Ba2GeS2Se2 in P21/m, no. 11 was studied in r2SCAN and r2SCAN+rVV10, where its electronic permittivity equals 5.04, its ionic permittivity equals 6.31, its refractive index equals 2.25, its birefringence equals 0.064, its reflectance below the gap equals 0.147 and its electronic polarisability equals 27.8 Å³ per formula unit.